First-principles data

r2SCAN, quasi-harmonic to first order run on Zr3Nb6Ge2C7 (R-3m) finished: thermal expansion along c at 300 K by r2SCAN = 12.7 10⁻⁶/K
r2SCAN, quasi-harmonic to first order run on RbSn2(PO4)3 (R-3) finished: thermal expansion along c at 300 K by r2SCAN = 2.1 10⁻⁶/K